Crystal, Space group, Theory, Remark, Result
ErCCl, C2/m, r2SCAN+rVV10, -, mean atomic volume 19.0 Å3/atom
thallium tin vanadium oxide (TlSnVO4), R3m, r2SCAN+rVV10, -, D_calc 5.19 g cm⁻³; energy relative to competing phases 125 meV per atom; cohesive energy of the solid 5.04 eV/atom
Li2YIO6, R-3, a symmetry test for piezoelectricity, -, "magnitude of the longitudinal piezoelectric coefficient d_33 along c 0.0 pC/N; maximum thickness-mode coupling k_t² for longitudinal bulk acoustic waves 0.0 %; d_33,max 0.0 pC/N; e_33,max 0.00 C m⁻²; maximum effective transverse piezoelectric coefficient e31,f 0.00 C m⁻²; highest longitudinal piezoelectric g constant 0 mV m/N"
yttrium dititanate, P21, r2SCAN, -, energy relative to competing phases -19 meV per atom
cesium lanthanum sulfide (CsLaS2), R-3m, r2SCAN+rVV10, without LO-TO splitting, maximum zone-center phonon frequency (no LO-TO splitting) 247 1/cm
zirconium tin telluride (ZrSnTe), P4/nmm, PBEsol, -, ratio of the largest to the smallest principal resistivity 7.72; phonon-limited electrical resistivity at room temperature in the lowest-resistivity direction 21.72 uOhm cm; electrical resistivity of a square nanowire 8 nm wide at room temperature 64.1 uOhm cm
K2NbO3(OH), P21, r2SCAN, -, mean atomic volume 13.3 Å3/atom
KMgP, P4/nmm, r2SCAN, -, D_calc 2.10 g cm⁻³; energy relative to competing phases -167 meV per atom; cohesive energy of the solid 2.79 eV/atom
LiCa4B3N6, Im-3m, r2SCAN, -, ion-clamped dielectric constant (r²SCAN) 4.10
intermetallic LiZrRhPt, F-43m, r2SCAN, -, enthalpy of formation -0.82 eV/atom
intermetallic Y2Pt2In, P4/mbm, "r2SCAN, for the best-conducting or the mean polarisation", -, lowest plasmon resonance energy (max-conductivity or avg. polarization) 12.95 eV
tantalum nickel silicide (TaNiSi), Pnma, r2SCAN, -, enthalpy of formation -0.71 eV/atom